| Crystal | Case | Functional | Shortest H···O hydrogen-bond distance (adsorbate F-H donor) [Å] | Largest Δd(F-H) on adsorption [Å] |
|---|---|---|---|---|
| HF adsorbed on bare α-quartz SiO2(0001) with siloxane-bridge termination | molecularly adsorbed at 0.70 per nm² | r2SCAN+rVV10 | 1.86 | 0.009 |